DFT-PBEsol gives a neutral Mn vacancy in RhMnAsO (P4/nmm, no. 129) (calculated in a cell of 32 atoms) a density of states N(E) averaged over approximately E$_{F}$ ± 0.4 eV of 0.294 states/eV per atom, a degree of spin polarisation around E$_{F}$ of 19.51 %, a total spin moment m$_{s}$ of the cell of 5.149 Bohr magnetons and a maximum local spin moment of 3.854 Bohr magnetons.
r2SCAN-L predicts that substitutional Ir on the Cr site in Cr$_{3}$Si (trichromium silicide) (Pm-3n, no. 223) (1 out of 24) has a density of states N(E) averaged over approximately E$_{F}$ ± 0.4 eV of 0.762 states/eV per atom.
AM05 gives Au substituting for Ni in CaNi2Cu4 (I4/mmm) (1 in 8) a density of states N(E) averaged over approximately E$_{F}$ ± 0.4 eV of 0.592 states/eV per atom.
optB88-vdW predicts that tantalum molybdenum nitride (TaMoN) (P4/nmm, no. 129) has a density of states N(E) averaged over approximately E$_{F}$ ± 0.4 eV of 0.286 states/eV per atom.
DFT-PBEsol predicts that intermetallic Hf$_{2}$CoNi (P4/mmm, no. 123) has a density of states N(E) averaged over approximately E$_{F}$ ± 0.4 eV of 0.967 states/eV per atom.
DFT (r2SCAN) predicts that SrIr2In9 (P6/mmm) has a density of states N(E) averaged over approximately E$_{F}$ ± 0.4 eV of 0.246 states/eV per atom.
DFT (LDA) gives substitutional Br on the Se site in Ti$_{3}$NSe (Cmcm, no. 63) (1 out of 6) a density of states N(E) averaged over approximately E$_{F}$ ± 0.4 eV of 0.651 states/eV per atom.
DFT-PBEsol predicts that substitutional Au on the Ni site (site 1 of 3) in intermetallic Ni$_{3}$Cu (Pmm2, no. 25) (1 out of 24) has a density of states N(E) averaged over approximately E$_{F}$ ± 0.4 eV of 1.427 states/eV per atom, a degree of spin polarisation around E$_{F}$ of -52.74 %, a total spin moment m$_{s}$ of the cell of 11.32 Bohr magnetons and a maximum local spin moment of 0.570 Bohr magnetons.
SOGGA11 gives ordered Ba$_{0.25}$Ca$_{0.25}$Sr$_{0.5}$Cd (Pm, no. 6) a density of states N(E) averaged over approximately E$_{F}$ ± 0.4 eV of 0.848 states/eV per atom.
DFT-PBEsol gives substitutional Ta on the Ti site in intermetallic MgTiPd (P4/nmm, no. 129) (1 out of 8) a density of states N(E) averaged over approximately E$_{F}$ ± 0.4 eV of 0.564 states/eV per atom.
DFT (r2SCAN) gives Bi substituting for Si in A15 Nb3Si (Pm-3n) (6.25% Bi) a density of states N(E) averaged over approximately E$_{F}$ ± 0.4 eV of 0.980 states/eV per atom.
hybrid DFT (HSE06) gives intermetallic ScZn$_{2}$ (P-62m, no. 189) a density of states N(E) averaged over approximately E$_{F}$ ± 0.4 eV of 0.381 states/eV per atom.
hybrid DFT (HSE06) predicts that Li substituting for Zn (site 2 of 3) in Sr2Zn4InAl3 (C222) (1 in 12) has a density of states N(E) averaged over approximately E$_{F}$ ± 0.4 eV of 0.346 states/eV per atom.
DFT-PBEsol predicts that substitutional P on the N site (next to 3 Mo and 2 Zr) in zirconium molybdenum nitride (ZrMoN$_{2}$) (P-6m2, no. 187) (1 out of 16) has a density of states N(E) averaged over approximately E$_{F}$ ± 0.4 eV of 0.453 states/eV per atom.
HISS predicts that a neutral Co vacancy (6-fold site) in Co5Se8 (I-4m2) (26-atom cell) has a density of states N(E) averaged over approximately E$_{F}$ ± 0.4 eV of 0.228 states/eV per atom.
r2SCAN+rVV10 gives substitutional Cu on the Pt site (next to 8 Fe and 4 Pt) in intermetallic Fe$_{5}$Pt$_{3}$ (Cmmm, no. 65) (1 out of 12) a density of states N(E) averaged over approximately E$_{F}$ ± 0.4 eV of 0.625 states/eV per atom, a degree of spin polarisation around E$_{F}$ of -57.32 %, a total spin moment m$_{s}$ of the cell of 64.57 Bohr magnetons and a maximum local spin moment of 3.174 Bohr magnetons.
DFT-PBEsol gives V substituting for Ti (site 1 of 4) in Ti4ZnAl11 (P4mm) (12.5% V) a density of states N(E) averaged over approximately E$_{F}$ ± 0.4 eV of 0.382 states/eV per atom.
r2SCAN+rVV10 predicts that substitutional Cu on the Fe site in lanthanum chromium iron phosphide (LaCrFeP$_{2}$) (I-4m2, no. 119) (1 out of 5) has a density of states N(E) averaged over approximately E$_{F}$ ± 0.4 eV of 0.539 states/eV per atom, a degree of spin polarisation around E$_{F}$ of 4.88 %, a total spin moment m$_{s}$ of the cell of 17.88 Bohr magnetons and a maximum local spin moment of 2.232 Bohr magnetons.
r2SCAN+D3(BJ) gives Cd substituting for In (site 1 of 2) in Ti12In3Sn (Pmmm) (1 in 6) a density of states N(E) averaged over approximately E$_{F}$ ± 0.4 eV of 1.308 states/eV per atom.
hybrid DFT (HSE06) gives a neutral Al vacancy (next to 6 Al, 4 Ti and 2 Zr) in intermetallic ZrTi$_{2}$Al$_{5}$ (C2/m, no. 12) (calculated in a cell of 32 atoms) a density of states N(E) averaged over approximately E$_{F}$ ± 0.4 eV of 0.402 states/eV per atom.
DFT (r2SCAN) gives a neutral Ni antisite on the Sb site (site 3 of 3) in magnesium lanthanum nickel antimonide (MgLa$_{2}$Ni$_{3}$Sb$_{4}$) (P-4m2, no. 115) (calculated in a cell of 30 atoms) a density of states N(E) averaged over approximately E$_{F}$ ± 0.4 eV of 0.445 states/eV per atom.
BEEF-vdW gives ordered Sr$_{0.5}$Ca$_{1.5}$PtCuAl$_{4}$ (Cm, no. 8) a density of states N(E) averaged over approximately E$_{F}$ ± 0.4 eV of 0.407 states/eV per atom.
DFT-PBEsol predicts that Sc substituting for Ca in SrCa2Zn9 (C2/m) (1 in 6) has a density of states N(E) averaged over approximately E$_{F}$ ± 0.4 eV of 0.448 states/eV per atom.
r2SCAN+D3(BJ) predicts that Ti$_{4}$SiC$_{2}$S (P-6m2, no. 187) has a density of states N(E) averaged over approximately E$_{F}$ ± 0.4 eV of 0.343 states/eV per atom.